Task: estimate the r2SCAN with half a core hole result for an O atom (neighbours Ga at 1.84 Å (which has 4 O), In at 2.02 Å (4 O), In at 2.25 Å (5 O)) in amorphous In-Ga mixed oxide with a molar In-to-Ga ratio of 1:1 (pristine, quenched model 4, 1 eV broadening, energies calibrated against the measured ZnO peak) (remark: such values missed their lab check; a learned potential made the glass).
Answer: leading-edge position of the O K-edge XAS at σ_abs = 0.25 Mb 531.42 eV, intensity-weighted mean energy of the O K-edge absorption (528–548 eV) 538.89 eV, oxygen K-edge absorption peak energy (1st of 4 peaks) 532.8 eV, O K-edge XAS peak position (peak 2 of 4) 536.7 eV, O K-edge XANES peak position (peak 3 of 4) 540.5 eV and O K-edge NEXAFS peak position (4th of 4) 547.0 eV

Task: estimate the LAK with a full core hole on r2SCAN geometries result for an O atom (neighbours Ga at 1.86 Å (which has 5 O), Zn at 1.97 Å (4 O), Zn at 2.14 Å (5 O), In at 2.20 Å (5 O)) in glassy InGaZnO4 (pristine, quenched model 6, 1 eV broadening, energies calibrated against the measured ZnO peak) (remark: such values missed their lab check; a learned potential made the glass).
Answer: leading-edge position of the O K-edge XAS at σ_abs = 0.25 Mb 532.33 eV, intensity-weighted mean energy of the O K-edge absorption (528–548 eV) 538.56 eV, oxygen K-edge absorption peak energy (1st of 3 peaks) 535.0 eV, O K-edge XAS peak position (peak 2 of 3) 537.4 eV and O K-edge XANES peak position (peak 3 of 3) 539.7 eV

Q: What does r2SCAN with half a core hole give for an O atom (of a hydroxyl; neighbours Zn at 2.13 Å (which has 4 O), In at 2.17 Å (5 O), In at 2.39 Å (5 O); H at 1.018 Å; 1.02 Å from the defect) at interstitial H (charge +1; as a hydroxyl; nearest metals In at 2.5 Å, Zn at 2.5 Å, In at 2.7 Å, In at 2.7 Å and Zn at 2.7 Å) in amorphous 1:1:2 indium-gallium-zinc oxide (smeared by 1 eV, energy axis anchored to the peak position measured for ZnO) (remark: such values missed their lab check; a learned potential made the glass)?
A: The leading-edge position of the O K-edge XAS at σ_abs = 0.25 Mb is 533.04 eV, the intensity-weighted mean energy of the O K-edge absorption (528–548 eV) is 539.63 eV, the oxygen K-edge absorption peak energy (1st of 3 peaks) is 534.6 eV, the O K-edge XAS peak position (peak 2 of 3) is 540.6 eV and the O K-edge XANES peak position (peak 3 of 3) is 545.6 eV.

Q: What does LAK with a full core hole on r2SCAN geometries give for an O atom (neighbours Ga at 1.93 Å (which has 4 O), Zn at 1.94 Å (3 O), Zn at 2.00 Å (4 O), Zn at 2.16 Å (4 O); 2.61 Å from the defect) at an O vacancy (charge +2; the missing O was bonded to 2 In and 2 Zn; nearest metals Zn at 2.3 Å, In at 2.5 Å, Zn at 2.6 Å, In at 3.1 Å and In at 3.3 Å) in amorphous 4:2:3 indium-gallium-zinc oxide (smeared by 1 eV, energy axis anchored to the peak position measured for ZnO) (remark: such values missed their lab check; a learned potential made the glass)?
A: The leading-edge position of the O K-edge XAS at σ_abs = 0.25 Mb is 532.14 eV, the intensity-weighted mean energy of the O K-edge absorption (528–548 eV) is 538.36 eV, the oxygen K-edge absorption peak energy (1st of 3 peaks) is 534.4 eV, the O K-edge XAS peak position (peak 2 of 3) is 537.0 eV and the O K-edge XANES peak position (peak 3 of 3) is 542.0 eV.

Q: What does r2SCAN with a full core hole give for an O atom (neighbours Zn at 1.96 Å (which has 4 O), In at 2.07 Å (5 O), In at 2.08 Å (5 O)) in amorphous 1:1:4 indium-gallium-zinc oxide (pristine, quenched model 4, 1 eV broadening, energies calibrated against the measured ZnO peak) (remark: such values missed their lab check; a learned potential made the glass)?
A: The leading-edge position of the O K-edge XAS at σ_abs = 0.25 Mb is 531.26 eV, the intensity-weighted mean energy of the O K-edge absorption (528–548 eV) is 538.11 eV, the oxygen K-edge absorption peak energy (1st of 4 peaks) is 532.8 eV, the O K-edge XAS peak position (peak 2 of 4) is 534.9 eV, the O K-edge XANES peak position (peak 3 of 4) is 539.6 eV and the O K-edge NEXAFS peak position (4th of 4) is 544.2 eV.

Task: estimate the r2SCAN with half a core hole result for an O atom (of a hydroxyl; neighbours Zn at 1.98 Å (which has 5 O), In at 2.06 Å (5 O); H at 0.985 Å; 0.98 Å from the defect) at interstitial H (charge +1; as a hydroxyl; nearest metals Zn at 2.5 Å, In at 2.5 Å, In at 2.6 Å, Ga at 2.7 Å and In at 3.1 Å) in amorphous In-Ga-Zn oxide (In:Ga:Zn = 2:1:1) (1 eV broadening, energy scale calibrated to ZnO's measured peak) (remark: such values missed their lab check; a learned potential made the glass).
Answer: leading-edge position of the O K-edge XAS at σ_abs = 0.25 Mb 532.85 eV, intensity-weighted mean energy of the O K-edge absorption (528–548 eV) 540.25 eV, oxygen K-edge absorption peak energy (1st of 3 peaks) 534.5 eV, O K-edge XAS peak position (peak 2 of 3) 540.1 eV and O K-edge XANES peak position (peak 3 of 3) 541.5 eV

Task: estimate the r2SCAN with a full core hole result for an O atom (neighbours In at 2.11 Å (which has 5 O), In at 2.15 Å (5 O), In at 2.27 Å (6 O), In at 2.36 Å (6 O)) in glassy In2O3 (pristine, quenched model 1, 1 eV broadening, energies calibrated against the measured ZnO peak) (remark: such values missed their lab check; a learned potential made the glass).
Answer: leading-edge position of the O K-edge XAS at σ_abs = 0.25 Mb 531.47 eV, intensity-weighted mean energy of the O K-edge absorption (528–548 eV) 538.02 eV, oxygen K-edge absorption peak energy (1st of 3 peaks) 533.0 eV, O K-edge XAS peak position (peak 2 of 3) 537.7 eV and O K-edge XANES peak position (peak 3 of 3) 543.1 eV

Q: What does LAK with a full core hole on r2SCAN geometries give for an O atom (neighbours Ga at 1.84 Å (which has 4 O), In at 2.19 Å (6 O), In at 2.28 Å (6 O), Zn at 2.35 Å (5 O); 2.68 Å from the defect) at an O vacancy (charge +2; the missing O was bonded to 2 In and 1 Zn; nearest metals Zn at 2.2 Å, In at 2.3 Å, In at 2.7 Å, Zn at 3.2 Å and In at 3.3 Å) in amorphous In-Ga-Zn oxide (In:Ga:Zn = 5:1:3) (1 eV broadening, energy scale calibrated to ZnO's measured peak) (remark: such values missed their lab check; a learned potential made the glass)?
A: The leading-edge position of the O K-edge XAS at σ_abs = 0.25 Mb is 531.95 eV, the intensity-weighted mean energy of the O K-edge absorption (528–548 eV) is 537.99 eV, the oxygen K-edge absorption peak energy (1st of 2 peaks) is 534.3 eV and the O K-edge XAS peak position (peak 2 of 2) is 539.1 eV.

Task: estimate the LAK with a full core hole on r2SCAN geometries result for an O atom (neighbours Ga at 1.88 Å (which has 4 O), In at 2.06 Å (4 O), In at 2.07 Å (5 O)) in amorphous 10:1:1 indium-gallium-zinc oxide (pristine, quenched model 4, 1 eV broadening, energies calibrated against the measured ZnO peak) (remark: such values missed their lab check; a learned potential made the glass).
Answer: leading-edge position of the O K-edge XAS at σ_abs = 0.25 Mb 531.94 eV, intensity-weighted mean energy of the O K-edge absorption (528–548 eV) 538.26 eV, oxygen K-edge absorption peak energy (1st of 4 peaks) 533.4 eV, O K-edge XAS peak position (peak 2 of 4) 534.9 eV, O K-edge XANES peak position (peak 3 of 4) 541.5 eV and O K-edge NEXAFS peak position (4th of 4) 546.1 eV

Task: estimate the LAK with a full core hole on r2SCAN geometries result for an O atom (neighbours Ga at 1.90 Å (which has 5 O), In at 2.04 Å (5 O), In at 2.20 Å (6 O)) in amorphous In-Ga-Zn oxide (In:Ga:Zn = 3:1:2) (defect-free, quenched sample 2, 1 eV broadening, energy scale calibrated to ZnO's measured peak) (remark: such values missed their lab check; a learned potential made the glass).
Answer: leading-edge position of the O K-edge XAS at σ_abs = 0.25 Mb 531.57 eV, intensity-weighted mean energy of the O K-edge absorption (528–548 eV) 538.11 eV, oxygen K-edge absorption peak energy (1st of 3 peaks) 534.1 eV, O K-edge XAS peak position (peak 2 of 3) 537.2 eV and O K-edge XANES peak position (peak 3 of 3) 541.3 eV

Q: What does r2SCAN with half a core hole give for an O atom (neighbours Zn at 1.94 Å (which has 4 O), Zn at 2.01 Å (4 O), Zn at 2.03 Å (4 O), In at 2.06 Å (5 O)) in amorphous In-Zn mixed oxide with a molar In-to-Zn ratio of 1:3 (1 eV broadening applied, energies calibrated with the experimental ZnO peak, for defect-free quenched realization 3 after reorganising to a lower-energy structure) (remark: such values missed their lab check; a learned potential made the glass)?
A: The leading-edge position of the O K-edge XAS at σ_abs = 0.25 Mb is 531.47 eV, the intensity-weighted mean energy of the O K-edge absorption (528–548 eV) is 539.04 eV, the oxygen K-edge absorption peak energy (1st of 4 peaks) is 534.8 eV, the O K-edge XAS peak position (peak 2 of 4) is 536.8 eV, the O K-edge XANES peak position (peak 3 of 4) is 538.9 eV and the O K-edge NEXAFS peak position (4th of 4) is 542.8 eV.

Task: estimate the r2SCAN with a full core hole result for an O atom (neighbours In at 2.15 Å (which has 5 O), In at 2.16 Å (5 O), In at 2.30 Å (6 O), In at 2.33 Å (6 O); 1.95 Å from the defect) at an O vacancy (charge +2; the missing O was bonded to 4 In; nearest metals In at 2.0 Å, In at 2.2 Å, In at 2.3 Å, In at 3.0 Å and Ga at 3.2 Å) in amorphous In-Ga oxide (In:Ga = 3:1) (1 eV broadening, energy scale calibrated to ZnO's measured peak) (remark: such values missed their lab check; a learned potential made the glass).
Answer: leading-edge position of the O K-edge XAS at σ_abs = 0.25 Mb 531.07 eV, intensity-weighted mean energy of the O K-edge absorption (528–548 eV) 538.29 eV, oxygen K-edge absorption peak energy (1st of 4 peaks) 532.5 eV, O K-edge XAS peak position (peak 2 of 4) 539.5 eV, O K-edge XANES peak position (peak 3 of 4) 544.5 eV and O K-edge NEXAFS peak position (4th of 4) 546.8 eV

Task: estimate the r2SCAN with half a core hole result for an O atom (neighbours Zn at 1.88 Å (which has 4 O), Zn at 2.00 Å (5 O), Zn at 2.05 Å (4 O), In at 2.16 Å (6 O)) in amorphous 1:3:6 indium-gallium-zinc oxide (1 eV broadening applied, energies calibrated with the experimental ZnO peak, for defect-free quenched realization 4 after reorganising to a lower-energy structure) (remark: such values missed their lab check; a learned potential made the glass).
Answer: leading-edge position of the O K-edge XAS at σ_abs = 0.25 Mb 531.95 eV, intensity-weighted mean energy of the O K-edge absorption (528–548 eV) 538.95 eV, oxygen K-edge absorption peak energy (1st of 3 peaks) 534.5 eV, O K-edge XAS peak position (peak 2 of 3) 536.5 eV and O K-edge XANES peak position (peak 3 of 3) 545.0 eV